| Crystal | Symmetry | Case | Method | Remark | Result |
|---|---|---|---|---|---|
| a-In–Ga–Zn–O with cation ratio In:Ga:Zn = 1:4:1 | - | In atom (bonded to 5 O; to 6 O without the defect; 3.66 Å from the defect) at interstitial H (charge -1; as H on metal; nearest metals Ga at 1.5 Å, Zn at 1.7 Å, Ga at 2.9 Å, Ga at 3.3 Å and Ga at 3.4 Å) | HSE06 on r2SCAN geometries | such values missed their lab check, which had only other elements; a learned potential made the glass; usually not the lowest form at this charge | ¹¹⁵In NMR quadrupolar coupling parameter C_Q -108 MHz |
| a-InGaZnO₄ | - | Zn atom (bonded to 5 O; 3.39 Å from the defect) at an O vacancy (charge +2; the missing O was bonded to 2 Ga and 1 Zn; nearest metals Ga at 2.3 Å, Zn at 2.6 Å, Ga at 3.0 Å, Ga at 3.4 Å and Zn at 3.4 Å) | LAK on r2SCAN geometries | such values missed their lab check; a learned potential made the glass | C_Q (e²qQ/h) of ⁶⁷Zn -17.4 MHz |
| S solute atom in the Σ9 (114)/[11̄0] symmetric tilt GB of face-centred cubic Cu | - | solute coverage of one atom per 1.08 nm² | RPBE | the same calculation in r2SCAN missed its lab check | energy change on moving the solute from a substitutional site in bulk Cu to the most stable segregation site -0.41 eV |
| clean W(110) surface | - | bis(cyclopentadienyl)dimethylhafnium adsorbed on a full inhibitor layer of butanal (bound by butanal → C4H7O* + ½ H2; 4.0 per nm²), less one molecule per cell,, in-plane cell area 1.48 nm² | r2SCAN+rVV10 | - | smallest adsorbate–inhibitor H–H separation 2.09 Å; height of the precursor's Hf relative to the undisturbed layer's topmost non-H atom 1.5 Å; Q_Bader(adsorbate) -0.01 e |
| reaction MoF6(g) + 7 SiHCl3(g) → MoSi2(s) + 7/2 SiCl4(g) + 3/2 SiF4(g) + 7 HCl(g) | - | - | optB88-vdW//rev-vdW-DF2 | this method missed its lab check, putting depositions too far uphill | reaction energy without zero-point or thermal corrections -1.47 eV; free energy of reaction, ΔG_r, at 200 °C and a partial pressure of 1 bar for each gas -3.59 eV; free energy of reaction, ΔG_r, at 300 °C and a partial pressure of 1 bar for each gas -4.01 eV; free energy of reaction, ΔG_r, at 400 °C and a partial pressure of 1 bar for each gas -4.43 eV |
| amorphous Ga-Zn-O with Ga:Zn = 1:1 | - | Zn atom (neighbours O at 1.95, 1.99 and 2.05 Å; nearest metal Ga at 2.67 Å; 1.63 Å from the defect) with the most spin in its sphere at an O vacancy (charge +1; the missing O was bonded to 1 Ga and 2 Zn; nearest metals Ga at 1.6 Å, Zn at 1.6 Å, Zn at 2.5 Å, Ga at 3.3 Å and Ga at 3.3 Å) | LAK on r2SCAN geometries | not checked against measurements; a learned potential made the glass; the isotropic part lacks core polarization; this form is never the stable one in HSE06 | isotropic value of the ⁶⁷Zn hyperfine A tensor 377 MHz; smallest-magnitude principal component of the zinc-67 hyperfine interaction 364 MHz; intermediate-magnitude ⁶⁷Zn A-tensor principal component 366 MHz; principal value of A(⁶⁷Zn) with the largest magnitude 401 MHz |
| formation of [Sc(C₄H₄O₆)(H₂O)₄]⁺ from [Sc(H₂O)₇]³⁺ and C₄H₄O₆²⁻ in aqueous solution with release of 3 H₂O | - | ligand, in any protonation state: L-tartrate | r2SCAN-D4/SMD//B3LYP-D4 with no outer waters | the same calculation in ωB97M-V/SMD missed its lab check; the method's mean absolute error on like measurements is 8.8 log units | base-10 logarithm of the binding constant K at 25 °C 18.6 |
| baddeleyite-type hafnium(IV) oxide | - | O monovacancy paired with a Hf monovacancy (VO–VHf), charge -1, spin 1/2, on the O site with 3 Hf at a mean 2.08 Å, about C1 symmetry, nucleus: O with 2 Hf at 2.12 to 2.19 Å, with the most spin | HSE06 hybrid DFT | this charge is never the stable one | Fermi contact hyperfine coupling a_iso of ¹⁷O -44.9 MHz; ¹⁷O dipolar hyperfine coupling T (A∥ = a_iso + 2T) -129 MHz; ¹⁷O NQCC -15.2 MHz; η_EFG 0.10; spin-up minus spin-down electron count in the atom's Voronoi cell 0.886 electrons; integrated s spin density inside the atomic PAW sphere 0.012 electrons |
| loss of one Br atom from adsorbed SiBr₂Cl to the surface, forming SiBrCl* and Br*, on Si-terminated WSi₂(112) in the tetragonal phase | - | - | r2SCAN+rVV10//rev-vdW-DF2 | the same calculation in rev-vdW-DF2 missed its lab check | transition-state energy relative to the adsorbed reactant 0.14 eV |
| scission of AlH₃F* into AlH₂F* and H* on γ-TiAl(110) terminated by Al | - | - | harmonic transition-state theory on RPBE//rev-vdW-DF2 | a bond is so stretched that an adsorbate may be little more than its pieces | decadic logarithm of the forward rate coefficient in s⁻¹ at 200 °C 10.4; decadic logarithm of the forward rate coefficient in s⁻¹ at 300 °C 10.9; decadic logarithm of the forward rate coefficient in s⁻¹ at 400 °C 11.2; log₁₀(k_−1/s⁻¹), reverse step, per site with θ = 1 for each reacting adsorbate, T = 300 °C 9.3 |
| fluorite-type PtGa₂ | Fm3̄m, #225 | - | TASK | not checked against measurements | S_F, summed over both spins 37.4 Å⁻²; average carrier speed at the Fermi level 12.9 ×10⁵ m/s; density of states at the Fermi level 0.329 states/(eV atom) |
| amorphous C₉₆H₅₄ (a-C:H, [H] = 36 at.%) | - | one HCl molecule, bottleneck of one simulation box, all-C ring of size 25, nearest atom of the unperturbed glass 1.47 Å from the center, minimum guest–host separation r(H···H) = 1.94 Å | transition-state theory on r2SCAN+rVV10 | not checked against measurements; the glass is a bond-switching model; for the intact gas, which may also react with the glass; uncertain by an order of magnitude or more; a real film may be far more permeable | log₁₀ gas permeability in mol·m/(m²·s·Pa), that cell, dilute limit, 200 °C -39.3; log₁₀ gas permeability in mol·m/(m²·s·Pa), that cell, dilute limit, 400 °C -32.1 |
| clean Ir(111) surface | - | surface Ir atom (bonded to H and 9 Ir; level with the adsorbate-free surface's top heavy atom; one of 2 alike) beside reacted SiH3(NMe2) (split into C2H6NSi (on Ir) and 3 × H (on Ir)), θ = 0.98 nm⁻² | r2SCAN+rVV10 | other products may be lower | interatomic distance between bonded Ir and H atoms 1.91 Å; smallest bonded Ir–Ir distance 2.64 Å; longest Ir–Ir bond length 2.78 Å |
| the Al adatom on Al/Cu-terminated C2/m CuAl(20-1) | - | ideal cut, cell with β = 125° | RPBE + transition-state theory with r2SCAN vibrations | the same calculation in r2SCAN missed its lab check on pure metals' adatoms; another, rearranged cut of this plane is lower; this ideal face wouldn't be stable in equilibrium | log10 of the surface-defect hopping diffusivity in cm²/s at 300 °C, parallel to [01̄0] -8.1 |
| Si₄₀O₇₀ model of amorphous SiOₓ with x = 1.75 | - | reaction Si-Si + HF → Si-F + H-Si of one molecule with one Si-Si bond, mean of representative bonds, n = 3 | rev-vdW-DF2 on r2SCAN+rVV10 geometries | barely checked against measurements; the glass is a bond-switching model; probably about 0.2 eV too low, to judge by coupled cluster on molecules; many such bonds gave no path | TS energy (relative to the isolated molecule and bare glass) 1.56 eV; reaction barrier measured from the molecule's most stable state beside the bond 1.78 eV |
| polar orthorhombic (Pca21) ZrO₂ with Ba on 3.12% of the cation sites and compensating vacancies on 1.56% of the O sites | - | film orientation (001), +2% biaxial strain, single quasi-random Zr₃₁BaO₆₃ supercell, lowest unconstrained path located for switching 32 formula units | DFT-LDA | not checked against measurements; the path passes a structure below both polar states; its saddle is one of uniform reversal | activation barrier for ferroelectric switching 26.5 meV per formula unit |